Within rev-vdW-DF2, P(CH₃)₃(ads) → P(CH₃)₂(ads) + CH₃(ads) on Al/Cu-terminated θ CuAl₂(101) is found to have a P-C bond length in the transition state (breaking bond) of 2.46 angstrom, an imaginary frequency of the transition state (magnitude, rigid slab) of 295 cm^-1, a net Bader charge on the adsorbate in the activated complex of -0.38 e and a ZPE difference between transition state and initial state of -0.08 eV.